First-principles data

formula & system & method & remark & result \\
\hline
HCHO adsorbed on Ru(0001) with a precoverage of 2.0 CH2CHCHCH2 nm⁻² & 1.02 nm² cell & RPBE//rev-vdW-DF2 & the same calculation in rev-vdW-DF2 missed its lab check on clean surfaces & adsorption energy E_ads (negative = bound) -0.57 eV; ΔE_ads relative to the clean surface (positive = weaker adsorption) 0.02 eV \\
NiCp2 adsorbed on Si(111), with one H on each top Si atom & coverage 0.87 per nm², intact & r²SCAN+rVV10 & not checked against measurements & adsorption energy (negative if bound) -0.36 eV \\